According to r2SCAN, ScGe2 (Cmcm, no. 63) has a shear modulus of 60 GPa and a Young's modulus of 147 GPa.